Simulation summary

Calculations on AgCuCdSiTe₄ in I4̄, #82 with r2SCAN meta-GGA yield an electronic permittivity by r2SCAN of 10.27.

With the study of a defect (r2SCAN, against HSE06's band edges), we obtain for Naᵢ in Ag₃SbS₄ in Pmn2₁, #31 a defect's formation energy in mid-gap, under the growth that favours it of 0.62 eV and an interstitial's formation energy in mid-gap, from its element of -1.79 eV.

Calculations on Zr8C4N3 in C2/m with r2SCAN meta-GGA yield a volume of 13.5 Å³/atom.

Calculations on TaPt12Al3 in P4/mmm with r2SCAN meta-GGA yield a density of 18.07 g/cm³, an energy above competing phases of 2 meV/atom, a cohesive energy of 6.17 eV/atom and a states at Fermi level of 0.45 per eV per atom.

Calculations on SmNiAs in P-6m2 with r2SCAN meta-GGA yield a density of 8.26 g/cm³, an energy above competing phases of 45 meV/atom and a states at Fermi level of 0.55 per eV per atom.

With r2SCAN meta-GGA, we obtain for CaSb₄O₈ in P1̄, #2 a density of 5.38 g/cm³, an energy above competing phases of 310 meV/atom and a cohesive energy of 4.19 eV/atom.

Calculations on Ba₈Ti₃Nb₄O₂₄ in P3m1, #156 with HSE06 with spin-orbit coupling where it matters, over all directions yield a mean electron mass of 1.37 m_e.

Calculations on WRh₃ in P6₃/mmc, #194 with r2SCAN meta-GGA yield a bulk modulus of 313 GPa.

Calculations on VSbO₄(101) in I4₁md, #109 with r2SCAN meta-GGA (remark: may be polar) yield a surface energy of 0.97 J/m2.

With r2SCAN meta-GGA, we obtain for Fe₄Ni₅(110) in P4/mmm, #123 a work function of 4.63 eV.

Calculations on HgRu15C64O64 in C2/m with r2SCAN+rVV10 yield a density of 2.60 g/cm³, an energy above competing phases of 256 meV/atom and a cohesive energy of 6.06 eV/atom.

Calculations on Ca₇MnSn₄Se₁₆ in C2/m, #12 with HSEsol yield a computed band gap of 1.15 eV.

With r2SCAN meta-GGA, we obtain for the (113) surface of TiTaNb in Fmm2 a surface energy of 2.19 J/m2.

Calculations on Li5ScO4 in Pbca with r2SCAN meta-GGA yield a density of 2.39 g/cm³, an energy above competing phases of 70 meV/atom and a cohesive energy of 4.75 eV/atom.

With r2SCAN meta-GGA, we obtain for Ti₆C₃O₂ in C2/m, #12 a density of 4.98 g/cm³, an energy above competing phases of -40 meV/atom, a cohesive energy of 6.83 eV/atom and a states at Fermi level of 0.31 per eV per atom.

Calculations on ReAl₂(001) in Fddd, #70 with r2SCAN meta-GGA yield an adsorption energy of whole N2 in r2SCAN of -0.84 eV.